{"formula": "gaseous LaCp⁺", "case": "doublet, cation of: (cyclopentadienyl)lanthanum", "xc": "ωB97X-D3(BJ)", "energy of zero-point vibrations [eV]": 2.266}
{"formula": "gaseous TaCl4(NMe2)⁻", "case": "doublet, anion of: tetrachloro(dimethylamido)tantalum", "xc": "ωB97X-D3(BJ)", "energy of zero-point vibrations [eV]": 2.364}